formula & symmetry & theory & remark & calculated bandgap [eV] \\
\hline
V2Sn3S10 & No. 12 & HSE06+D3(BJ) & doubtful & 0.2 \\